{"formula": "the reaction MoF6* + B* → MoF5* + BF* on Mo(110)", "xc": "harmonic transition-state theory on RPBE//rev-vdW-DF2", "remark": "further bonds break past the saddle", "log10 of the reverse rate coefficient in s⁻¹ per surface site at 300 °C, for unit coverages of the reacting species": -10.5}